Simulation summary

When NaCdPS4 (I-4) is calculated with MACE-MPA-0 (machine-learned potential), the lowest zone-center optical phonon frequency (negative if imaginary) is 51.70 1/cm.
When MnFeGe(010) surface (Pmmn) (7.5 Å thick film) is calculated with hybrid DFT (HSE06), the computed Eg is 0.00 eV.